Calculations on substitutional N at the O site in a-InGaZnO with In:Ga:Zn = 3:1:1 (at an O site originally bonded to In at 2.12 Å, In at 2.24 Å, In at 2.34 Å, In at 2.37 Å) with HISS (remark: a learned potential made the glass; not checked against measurements, and a related check on crystals missed; one site in one model; includes a lasting rearrangement of the glass) yield a transition level below conduction band (+1/-1) of 0.66 eV and a transition level above valence band (+1/-1) of 2.41 eV.